First-principles data

monoclinic IrCo₂Cu₂Al₅(010) surface (space group C2/m), film 4.0 angstroms in thickness; DFT-HSE06; density of states within about 0.2 eV of the Fermi level 0.398 states/eV per atom
HfSn₂S₃Se₃, neutral S vacancy defect (VS) (next to 1 Hf and 2 Sn) in a sheet, 27 atoms per supercell; rVV10 (remark: doubtful); work function 5.19 eV
La3TiAl2O9 (space group Cmmm), neutral O vacancy (site 3 of 4), 30-atom cell; DFT-PBEsol; density of states within about 0.4 eV of the Fermi level 0.268 states/eV per atom; spin polarisation near the Fermi level 33.41 %; net spin moment of the cell 1.975 μB; largest spin moment on one atom 0.534 μB
tetragonal Sr₂Ag(101) surface (space group I4/mcm), film 13.2 angstroms in thickness; HSE12s; work function 2.56 eV